r2SCAN run on Ru2Pt in I4/mmm finished: resistivity at 300 K = 8 μΩ cm
PBEsol run on Ta3C2S in P63/mmc finished: resistivity at 300 K = 33 μΩ cm
r2SCAN run on rhombohedral BaMgCu2 in R-3m, No. 166 finished: resistivity at 300 K = 22 μΩ cm
PBEsol run on MgAl in Pmmm finished: resistivity at 300 K = 4 μΩ cm [expt.: MgAl (phase not stated): resistivity = 38 μΩ cm]
r2SCAN run on hexagonal Ta2GaB in P63/mmc, No. 194 finished: resistivity at 300 K = 15 μΩ cm
PBEsol run on tetragonal NiAgCu2 in I-4m2, No. 119 finished: resistivity at 300 K = 3 μΩ cm
PBEsol run on Ti3C2Sn MAX phase in P63/mmc finished: resistivity at 300 K = 14 μΩ cm
r2SCAN run on tetragonal Hf3NbCN3 in P4/mmm, No. 123 finished: resistivity at 300 K = 25 μΩ cm
PBEsol run on tetragonal Sc2RhZn in P4/mmm, No. 123 finished: resistivity at 300 K = 16 μΩ cm
r2SCAN run on tetragonal Mg4RhCu in P4/mmm, No. 123 finished: resistivity at 300 K = 6 μΩ cm
r2SCAN run on orthorhombic HfNb2TaC4 in Pmmm, No. 47 finished: resistivity at 300 K = 29 μΩ cm
r2SCAN run on tetragonal Ti2Ru in P4/mmm, No. 123 finished: resistivity at 300 K = 45 μΩ cm
PBEsol run on rhombohedral Zr2GaN in R-3m, No. 166 finished: resistivity at 300 K = 29 μΩ cm
r2SCAN run on cubic NbTa2Mo in F-43m, No. 216 finished: resistivity at 300 K = 11 μΩ cm
PBEsol run on tetragonal Mg5Ni in P4/mmm, No. 123 finished: resistivity at 300 K = 6 μΩ cm
PBEsol run on tetragonal LaScPt2Zn in I-4m2, No. 119 finished: resistivity at 300 K = 53 μΩ cm